DFT results

Crystal	Symmetry	measured	Functional	Result
rhombohedral Cu2SnBr6	R-3, rhombohedral	-	HSE06	calculated smallest direct band-gap energy E_g,dir 1.17 eV
monoclinic Y2CoCrO6	P2_1/c, monoclinic	-	r2SCAN	calculated smallest direct band-gap energy E_g,dir 1.44 eV
rhombohedral Bi2MgSe4	R-3m, rhombohedral	-	HSE06	calculated smallest direct band-gap energy E_g,dir 1.20 eV
WCl3	R-3	-	r²SCAN+U	calculated smallest direct band-gap energy E_g,dir 4.24 eV
cubic double perovskite Ba2ZnWO6	-	-	HSE06	calculated smallest direct band-gap energy E_g,dir 4.56 eV; calculated band gap with SOC 4.46 eV
monoclinic TlBiInF7	Cm, monoclinic	-	HSE06	calculated smallest direct band-gap energy E_g,dir 4.97 eV
hexagonal RbNiF3	P6_3/mmc, hexagonal	-	r²SCAN+U	calculated smallest direct band-gap energy E_g,dir 5.10 eV
BaBeSiO4	F-43m	-	HSE06	calculated smallest direct band-gap energy E_g,dir 5.64 eV; D_calc 3.94 g/cm^3; formation energy with respect to competing phases 35 meV per atom
trigonal BaSr2As2	P-3m1, trigonal	-	r2SCAN	calculated smallest direct band-gap energy E_g,dir 1.79 eV
rhombohedral CaAc2GeO6	R-3, rhombohedral	-	HSE06	calculated smallest direct band-gap energy E_g,dir 6.34 eV; D_calc 8.11 g/cm^3; formation energy with respect to competing phases 51 meV per atom
Tl2Sn2S5	C2/c	band gap = 1.17 eV	HSE06	calculated smallest direct band-gap energy E_g,dir 2.20 eV
orthorhombic AlO(OH)	Fdd2, orthorhombic	AlO(OH) (diaspore, Pnma): density = 3.378 g/cm³ (298 K, X-ray density)	HSE06	calculated smallest direct band-gap energy E_g,dir 7.93 eV; D_calc 3.59 g/cm^3; formation energy with respect to competing phases 51 meV per atom
orthorhombic AgHgSbSe2S	Cmc2_1, orthorhombic	-	HSE06	calculated smallest direct band-gap energy E_g,dir 1.38 eV
tetragonal Ba2OSe	P4/nmm, tetragonal	-	HSE06	calculated smallest direct band-gap energy E_g,dir 3.07 eV
monoclinic SnO	P2_1/c, monoclinic	SnO (P4/nmm): smallest direct gap = 2.27 eV	rev-vdW-DF2	calculated smallest direct band-gap energy E_g,dir 1.50 eV
monoclinic Na2C2	P2_1/c, monoclinic	-	r2SCAN	calculated smallest direct band-gap energy E_g,dir 3.81 eV